When Mg8In2Ga in Immm is calculated with r2SCAN, the reflectivity at 450 nm is 82 %, the reflectivity at 550 nm is 79 %, the reflectivity at 633 nm is 77 % and the reflectivity at 650 nm is 77 %.
When MnRh in Cmmm is calculated with r2SCAN, the reflectivity at 450 nm is 61 %, the reflectivity at 550 nm is 63 %, the reflectivity at 633 nm is 63 % and the reflectivity at 650 nm is 63 %.
When Sr2PtAl in R3m is calculated with r2SCAN+rVV10, the reflectivity at 450 nm is 52 %, the reflectivity at 550 nm is 52 %, the reflectivity at 633 nm is 58 % and the reflectivity at 650 nm is 59 %.
We ran r2SCAN on HfNiGa2 in Cmcm and found that its reflectivity at 450 nm is 46 %, its reflectivity at 550 nm is 47 %, its reflectivity at 633 nm is 55 % and its reflectivity at 650 nm is 55 %.
We ran r2SCAN on Sr2GaTcO6 in Fm-3m and found that its reflectivity at 450 nm is 19 %, its reflectivity at 550 nm is 15 %, its reflectivity at 633 nm is 13 % and its reflectivity at 650 nm is 12 %.
We ran r2SCAN on Zr6Cu7Zn16 in Fm-3m and found that its reflectivity at 450 nm is 49 %, its reflectivity at 550 nm is 57 %, its reflectivity at 633 nm is 58 % and its reflectivity at 650 nm is 58 %.
We ran r2SCAN on NiAgZn2 in R-3m and found that its reflectivity at 450 nm is 58 %, its reflectivity at 550 nm is 51 %, its reflectivity at 633 nm is 59 % and its reflectivity at 650 nm is 60 %.
We ran r2SCAN on Sc2ZrAg in P4/mmm and found that its reflectivity at 450 nm is 52 %, its reflectivity at 550 nm is 57 %, its reflectivity at 633 nm is 59 % and its reflectivity at 650 nm is 59 %.
When Ag5ZnSn in P4/mmm is calculated with r2SCAN, the reflectivity at 450 nm is 48 %, the reflectivity at 550 nm is 80 %, the reflectivity at 633 nm is 84 % and the reflectivity at 650 nm is 85 %.
We ran r2SCAN on FePdAu in Cmcm and found that its reflectivity at 450 nm is 55 %, its reflectivity at 550 nm is 55 %, its reflectivity at 633 nm is 57 % and its reflectivity at 650 nm is 58 %.
When La4RhPtTe2 in P2/m is calculated with r2SCAN+rVV10, the reflectivity at 450 nm is 40 %, the reflectivity at 550 nm is 33 %, the reflectivity at 633 nm is 27 % and the reflectivity at 650 nm is 26 %.
We ran r2SCAN on Mg2Pd4Ag3 in C2/m and found that its reflectivity at 450 nm is 52 %, its reflectivity at 550 nm is 58 %, its reflectivity at 633 nm is 61 % and its reflectivity at 650 nm is 62 %.
We ran r2SCAN on Li2AuIn in F-43m and found that its reflectivity at 450 nm is 67 %, its reflectivity at 550 nm is 87 %, its reflectivity at 633 nm is 90 % and its reflectivity at 650 nm is 90 %.
When BaPF in Cmcm is calculated with r2SCAN, the reflectivity at 450 nm is 13 %, the reflectivity at 550 nm is 36 %, the reflectivity at 633 nm is 38 % and the reflectivity at 650 nm is 38 %.
We ran r2SCAN on Zr2Ni12P7 in P-6 and found that its reflectivity at 450 nm is 42 %, its reflectivity at 550 nm is 46 %, its reflectivity at 633 nm is 48 % and its reflectivity at 650 nm is 48 %.
We ran r2SCAN on Ca2AuIn8 in P4/mmm and found that its reflectivity at 450 nm is 74 %, its reflectivity at 550 nm is 75 %, its reflectivity at 633 nm is 78 % and its reflectivity at 650 nm is 78 %.
When NbV8W3 in P3m1 is calculated with r2SCAN, the reflectivity at 450 nm is 63 %, the reflectivity at 550 nm is 60 %, the reflectivity at 633 nm is 60 % and the reflectivity at 650 nm is 60 %.
When Cs3Pb4Cl12 in Im-3 is calculated with r2SCAN+rVV10, the reflectivity at 450 nm is 10 %, the reflectivity at 550 nm is 10 %, the reflectivity at 633 nm is 8 % and the reflectivity at 650 nm is 8 %.
We ran r2SCAN on Sr2Pt2Ag in C2/c and found that its reflectivity at 450 nm is 43 %, its reflectivity at 550 nm is 44 %, its reflectivity at 633 nm is 43 % and its reflectivity at 650 nm is 44 %.
We ran r2SCAN+rVV10 on RaSrAs6 in Cm and found that its reflectivity at 450 nm is 38 %, its reflectivity at 550 nm is 40 %, its reflectivity at 633 nm is 36 % and its reflectivity at 650 nm is 36 %.
We ran r2SCAN on HfZr3C2Te2 in P3m1 and found that its reflectivity at 450 nm is 35 %, its reflectivity at 550 nm is 41 %, its reflectivity at 633 nm is 49 % and its reflectivity at 650 nm is 50 %.
When MgSi in Cmcm is calculated with r2SCAN, the reflectivity at 450 nm is 61 %, the reflectivity at 550 nm is 47 %, the reflectivity at 633 nm is 44 % and the reflectivity at 650 nm is 43 %.
When Mg8Au2Al in Imm2 is calculated with r2SCAN, the reflectivity at 450 nm is 75 %, the reflectivity at 550 nm is 75 %, the reflectivity at 633 nm is 70 % and the reflectivity at 650 nm is 70 %.
When Zr3SnC2 MAX phase is calculated with r2SCAN, the reflectivity at 450 nm is 45 %, the reflectivity at 550 nm is 50 %, the reflectivity at 633 nm is 51 % and the reflectivity at 650 nm is 51 %.